r2SCAN predicts that orthorhombic NbIr$_{2}$ [#63] has a cell volume per atom of 15.3 Å³ per atom.
PBEsol gives AlIn2Se2P2 [C2/m] a cell volume per atom of 21.4 Å³ per atom.
BEEF-vdW predicts that tetragonal CuAuZnSnSe$_{4}$ [#82] has a cell volume per atom of 26.1 Å³ per atom.
SevenNet-l3i5 (machine-learned potential) predicts that hexagonal ordered Mg$_{0.75}$Zn$_{0.25}$O [#187] has a cell volume per atom of 11.5 Å³ per atom.